Calculated properties

According to r2SCANh, CaMg15Ge8Si8N32 [P1] has a net magnetic moment μ of 0.00 Bohr magnetons per atom. According to r2SCAN, Se3Zr2 [C2/m, no. 12] has a net magnetic moment μ of 0.00 Bohr magnetons per atom. According to r2SCAN+rVV10, AsH2Rb [Pmmn, no. 59] has a net magnetic moment μ of 0.00 Bohr magnetons per atom. According to r2SCAN, Ho2Os2Al [Immm] (remark: 4f moments left out) has a net magnetic moment μ of 0.00 Bohr magnetons per atom. According to r2SCAN+rVV10, Cd2PSb3Sn2 [C2, no. 5] has a net magnetic moment μ of 0.00 Bohr magnetons per atom. At the r2SCAN level, MnCo10B3 [Fm-3m] shows a net magnetic moment μ of 1.24 Bohr magnetons per atom. According to PBEsol, Ba2ScAsO6 [Fm-3m] has a net magnetic moment μ of 0.00 Bohr magnetons per atom. According to r2SCAN, Lu5Pt3 [P63/mcm] has a net magnetic moment μ of 0.00 Bohr magnetons per atom. According to PBEsol, Sc3Si5 [P-62m, no. 189] has a net magnetic moment μ of 0.00 Bohr magnetons per atom. At the HSE06+D3 level, chalcopyrite copper indium diselenide [I-42d, no. 122] shows a net magnetic moment μ of 0.00 Bohr magnetons per atom. According to HSE06, Hf(CN2)2 [Pbcn] has a net magnetic moment μ of 0.00 Bohr magnetons per atom. At the r2SCAN+rVV10 level, AgHfKTe3 [P21/m, no. 11] shows a net magnetic moment μ of 0.00 Bohr magnetons per atom. According to r2SCAN, vacancy-ordered double perovskite cesium hafnium bromide has a net magnetic moment μ of 0.00 Bohr magnetons per atom. At the r2SCAN level, Sc2ZnN [P4/nmm] shows a net magnetic moment μ of 0.27 Bohr magnetons per atom. According to r2SCAN, Co2Pd [I4/mmm, no. 139] has a net magnetic moment μ of 1.40 Bohr magnetons per atom. At the r2SCAN level, Mn4Co5Zn [P4/mmm] (remark: the magnetic order is undecided) shows a net magnetic moment μ of 0.00 Bohr magnetons per atom. At the r2SCAN+rVV10 level, aluminum phosphate [I-4, no. 82] shows a net magnetic moment μ of 0.00 Bohr magnetons per atom. According to r2SCAN, Fe4GeMn2Si [R-3m, no. 166] has a net magnetic moment μ of 0.00 Bohr magnetons per atom. According to r2SCAN, tetragonal inverse spinel zinc germanate has a net magnetic moment μ of 0.00 Bohr magnetons per atom. According to r2SCAN, HfMoNb2 [Fm-3m, no. 225] has a net magnetic moment μ of 0.00 Bohr magnetons per atom. According to r2SCAN+rVV10, Ag2S3 [Fdd2] has a net magnetic moment μ of 0.00 Bohr magnetons per atom. At the r2SCAN+rVV10 level, La6SbBr8 [R-3] shows a net magnetic moment μ of 0.00 Bohr magnetons per atom. At the r2SCANh level, BiNaSe2 [R-3m, no. 166] shows a net magnetic moment μ of 0.00 Bohr magnetons per atom. According to r2SCAN+rVV10, Br7Nb3S [P3m1, no. 156] has a net magnetic moment μ of 0.00 Bohr magnetons per atom. At the r2SCAN+rVV10 level, BaCrF5 [P212121, no. 19] shows a net magnetic moment μ of 0.00 Bohr magnetons per atom. According to r2SCAN+rVV10, InSe2Ta [P-6m2, no. 187] has a net magnetic moment μ of 0.00 Bohr magnetons per atom. At the r2SCAN level, Nb4RuTa4 [C2/m, no. 12] shows a net magnetic moment μ of 0.00 Bohr magnetons per atom. At the r2SCAN+U level, ScGa(PO4)2 [Pmc21] shows a net magnetic moment μ of 0.00 Bohr magnetons per atom. At the r2SCAN+rVV10 level, Al2Cu2S3Te [C2, no. 5] shows a net magnetic moment μ of 0.00 Bohr magnetons per atom. At the HSE06 level, Cd4SSe2Te [I-42m, no. 121] shows a net magnetic moment μ of 0.00 Bohr magnetons per atom. According to HSE06, KNaTe [Pnma, no. 62] has a net magnetic moment μ of 0.00 Bohr magnetons per atom. According to r2SCANh, LiZnP [F-43m] has a net magnetic moment μ of 0.00 Bohr magnetons per atom.